First-principles data

Task: estimate the r2SCAN with semicore states result for an O atom (bonded to 2 In and 1 Ga at 1.85 to 2.10 Å) in amorphous InGaZnO4 of low density (5.24 g/cm³) (defect-free, quenched sample 8) (remark: such values missed their lab check; a learned potential made the glass).
Answer: quadrupole coupling C_Q of ¹⁷O 5.06 MHz